Computed values

Compound, Symmetry, System, Method, Result
GeSi3O8, #143, (0001)-plane biaxial strain: -2.4%, AM05, strain energy Es 4.604 meV atom⁻¹; mean in-plane normal stress in the tension-positive convention -2.098 GPa
Ge3Si13, #6, (001)-plane biaxial strain: -1.5%, PET-OMat-S (machine-learned potential), strain energy Es 5.906 meV atom⁻¹; mean in-plane normal stress in the tension-positive convention -3.096 GPa
HfZrSn2S8, #6, (001)-plane biaxial strain: -2%, PET-OMAD-S+D3(BJ) (machine-learned potential), strain energy Es 6.073 meV atom⁻¹; mean in-plane normal stress in the tension-positive convention -2.395 GPa
PbCd2SSe2, #164, +3.6% biaxial (0001) strain at constant perpendicular cell length, PBE, strain energy Es 23.90 meV atom⁻¹; mean in-plane normal stress in the tension-positive convention 3.995 GPa
Sr2PdO3, Immm, +2.4% biaxial strain in the (001) plane, r2SCAN, strain energy Es 11.66 meV atom⁻¹; mean in-plane normal stress in the tension-positive convention 5.059 GPa
PTaO4, #65, under uniaxial strain of +1% in the [010] direction, PBEsol, "strain energy Es 2.068 meV atom⁻¹; σ (uniaxial, tension positive) 6.959 GPa"
CoPd, #187, under uniaxial strain of +1.2% in the [11-20] direction, PET-OMat-S (machine-learned potential), "strain energy Es 1.109 meV atom⁻¹; σ (uniaxial, tension positive) 2.223 GPa"
Ba2Zr2Ti3O12, #148, under uniaxial strain of +3% in the [11-20] direction, rigid-ion Morse (force field), "strain energy Es 3.742 meV atom⁻¹; σ (uniaxial, tension positive) 1.750 GPa"
SnSiO4, C2, +2.4% biaxial strain in the (010) plane, MACE-MPA-0+D3(BJ) (machine-learned potential), strain energy Es 4.796 meV atom⁻¹; mean in-plane normal stress in the tension-positive convention 1.838 GPa
Na6AsPSe8, #81, (001)-plane biaxial strain: -1.5%, PBE, strain energy Es 1.545 meV atom⁻¹; mean in-plane normal stress in the tension-positive convention -0.548 GPa
CsRbHfF6, P3m1, +2% uniaxial strain along [11-20], MACE-MPA-0 (machine-learned potential), "strain energy Es 0.548 meV atom⁻¹; σ (uniaxial, tension positive) 0.419 GPa"
W2MoS6, P3m1, +1.5% biaxial strain in the (0001) plane, r²SCAN+D3(BJ), strain energy Es 7.445 meV atom⁻¹; mean in-plane normal stress in the tension-positive convention 4.342 GPa
Ta2CN, #187, "+2.4% [0001] uniaxial strain, lateral dimensions fixed", SevenNet-0 (machine-learned potential), "strain energy Es 11.78 meV atom⁻¹; σ (uniaxial, tension positive) 13.47 GPa"
HgZnS2, R3m, -0.8% biaxial strain in the (11-20) plane, PBE, strain energy Es 0.951 meV atom⁻¹; mean in-plane normal stress in the tension-positive convention -0.823 GPa
ilmenite-type MnGeO3, #148, under uniaxial strain of -1.2% in the [0001] direction, SevenNet-l3i5 (machine-learned potential), "strain energy Es 0.989 meV atom⁻¹; σ (uniaxial, tension positive) -2.401 GPa"
CoNiGeSi, Pmc21, +1.5% uniaxial strain along [100], PET-MAD-S 1.6 (machine-learned potential), "strain energy Es 0.872 meV atom⁻¹; σ (uniaxial, tension positive) 1.530 GPa"
Cu4In3AlO8, #10, under uniaxial strain of -1% in the [001] direction, r2SCAN, "strain energy Es 1.015 meV atom⁻¹; σ (uniaxial, tension positive) -2.387 GPa"
C40 WSi2, -, (0001)-plane biaxial strain: -1.5%, r2SCAN, strain energy Es 9.092 meV atom⁻¹; mean in-plane normal stress in the tension-positive convention -7.530 GPa
MnP-type NiSi, -, (010)-plane biaxial strain: -2%, LDA, strain energy Es 5.832 meV atom⁻¹; mean in-plane normal stress in the tension-positive convention -4.159 GPa
YSc4N5, Immm, -1.6% biaxial strain in the (001) plane, PBEsol, strain energy Es 9.124 meV atom⁻¹; mean in-plane normal stress in the tension-positive convention -7.674 GPa
CaFeF4, #140, (001)-plane biaxial strain: +2.4%, MACE-MPA-0 (machine-learned potential), strain energy Es 5.519 meV atom⁻¹; mean in-plane normal stress in the tension-positive convention 2.651 GPa
Ga2CS, R3m, "+2% uniaxial strain along [0001], other dimensions held", r²SCAN+D3(BJ), "strain energy Es 2.819 meV atom⁻¹; σ (uniaxial, tension positive) 2.729 GPa"
wurtzite ZnSe, -, (0001)-plane biaxial strain: -0.75%, PBE, strain energy Es 0.855 meV atom⁻¹; mean in-plane normal stress in the tension-positive convention -0.720 GPa
Zr2GeSiS2, #115, (001)-plane biaxial strain: +1.6%, LAK, strain energy Es 7.214 meV atom⁻¹; mean in-plane normal stress in the tension-positive convention 4.020 GPa
GeSi2N4, #9, (010)-plane biaxial strain: +0.5%, PBE, strain energy Es 0.642 meV atom⁻¹; mean in-plane normal stress in the tension-positive convention 2.436 GPa
Na2HgI4, #82, (001)-plane biaxial strain: +1%, PET-OMat-S (machine-learned potential), strain energy Es 0.208 meV atom⁻¹; mean in-plane normal stress in the tension-positive convention 0.071 GPa
In3GaP4, R3m, +1.5% uniaxial strain along [0001], MACE-MPA-0 (machine-learned potential), "strain energy Es 1.831 meV atom⁻¹; σ (uniaxial, tension positive) 1.548 GPa"
Ge2STe, #6, shear strain of +4.5% between the [001] and [010] directions, WC, strain energy Es 1.748 meV atom⁻¹; tangential stress 0.503 GPa
ZnSiN2, #160, +1.6% biaxial (0001) strain at constant perpendicular cell length, PET-MAD-S 1.6+D3(BJ) (machine-learned potential), strain energy Es 7.540 meV atom⁻¹; mean in-plane normal stress in the tension-positive convention 7.064 GPa
Ti6InPb, #187, (11-20)-plane biaxial strain: -2%, PET-OMAD-S (machine-learned potential), strain energy Es 1.786 meV atom⁻¹; mean in-plane normal stress in the tension-positive convention -1.521 GPa
Sc2AgCuCl8, #81, (110)-plane biaxial strain: +4.5%, SevenNet-l3i5 (machine-learned potential), strain energy Es 2.910 meV atom⁻¹; mean in-plane normal stress in the tension-positive convention 0.355 GPa
zinc blende SiGe, -, (110)-plane biaxial strain: +2.4%, Tersoff (force field), strain energy Es 13.87 meV atom⁻¹; mean in-plane normal stress in the tension-positive convention 4.188 GPa